Computed values

CuAl2-type Ta2Ni (space group I4/mcm), -3% biaxial strain in the (001) plane; r2SCAN; calculated bandgap: 0.00 eV [lab value: unstrained Ta2Ni (C16, I4/mcm): band gap 0 eV (a metal, no gap)]
HgGe2Sn2Te5 (space group Imm2); HISS; calculated bandgap: 0.00 eV